With GGA-PBEsol, we obtain for a 2D form of In4TeSe2S an energy of mixing from In4Se3S and In4Te3S as such sheets of 1.299 meV/atom.